Task: estimate the r2SCAN+rVV10 with HSE06 band edges result for a rock-salt LiF (100)/L-Mg₂NF (001) heterostructure.
Answer: valence band offset (LiF relative to Mg₂NF) -4.81 eV and conduction band offset (LiF relative to Mg₂NF) 3.37 eV

Task: estimate the r2SCAN+rVV10 with HSE06 band edges result for a hexagonal BN (0001)/hexagonal WSe₂ (0001) heterostructure.
Answer: valence band offset (BN relative to WSe₂) -1.66 eV and conduction band offset (BN relative to WSe₂) 2.44 eV

Q: What does r2SCAN+rVV10 with HSE06 band edges give for R-3c InF3(01-12) on P-4m2 AlInP2(100) [zincblende (110)]?
A: The valence band offset (InF₃ relative to AlInP₂) is -4.87 eV and the conduction band offset (InF₃ relative to AlInP₂) is -0.617 eV.

Q: What does r2SCAN+rVV10 with HSE06 band edges give for an orthorhombic GeF₂ (101)/rhombohedral Al₂O₃ (01-12) heterostructure?
A: The valence band offset (GeF₂ relative to Al₂O₃) is 0.349 eV and the conduction band offset (GeF₂ relative to Al₂O₃) is -2.71 eV.

Task: estimate the r2SCAN+rVV10 with HSE06 band edges result for R-3c InF3(01-12) on P63/mmc WSe2(0001).
Answer: valence band offset (InF₃ relative to WSe₂) -5.41 eV and conduction band offset (InF₃ relative to WSe₂) -0.386 eV

Q: What does r2SCAN+rVV10 with HSE06 band edges give for a cubic CsF (100)/cubic NaBr (100) heterostructure, coincidence cell 2?
A: The valence band offset (CsF relative to NaBr) is -0.592 eV and the conduction band offset (CsF relative to NaBr) is 1.42 eV.

Task: estimate the r2SCAN+rVV10 with HSE06 band edges result for an orthorhombic Ag₂SeO₄ (011)/tetragonal SrS₂ (112) heterostructure.
Answer: valence band offset (Ag₂SeO₄ relative to SrS₂) -1.56 eV and conduction band offset (Ag₂SeO₄ relative to SrS₂) -1.91 eV

Task: estimate the r2SCAN+rVV10 with HSE06 band edges result for a perovskite KMgH₃ (110)/hexagonal MoS₂ (0001) heterostructure.
Answer: valence band offset (KMgH₃ relative to MoS₂) -0.328 eV and conduction band offset (KMgH₃ relative to MoS₂) 1.84 eV

Q: What does r2SCAN+rVV10 with HSE06 band edges give for a cubic NaCl (100)/antifluorite Li₂O (111) heterostructure?
A: The valence band offset (NaCl relative to Li₂O) is -2.35 eV and the conduction band offset (NaCl relative to Li₂O) is -2.33 eV.

Q: What does r2SCAN+rVV10 with HSE06 band edges give for Pnma YScO3(100) on Pnma CaTiO3(001)?
A: The valence band offset (YScO₃ relative to CaTiO₃) is 0.140 eV and the conduction band offset (YScO₃ relative to CaTiO₃) is 2.52 eV.

Task: estimate the r2SCAN+rVV10 with HSE06 band edges result for a zircon-type TbAsO₄ (100)/trigonal SrMg₂N₂ (0001) heterostructure (remark: 4f levels left out).
Answer: valence band offset (TbAsO₄ relative to SrMg₂N₂) -3.34 eV and conduction band offset (TbAsO₄ relative to SrMg₂N₂) -0.281 eV

Task: estimate the r2SCAN+rVV10 with HSE06 band edges result for a hexagonal PbI₂ (0001)/rhombohedral KSmS₂ (10-14) heterostructure (remark: 4f levels left out).
Answer: valence band offset (PbI₂ relative to KSmS₂) -1.12 eV and conduction band offset (PbI₂ relative to KSmS₂) -2.02 eV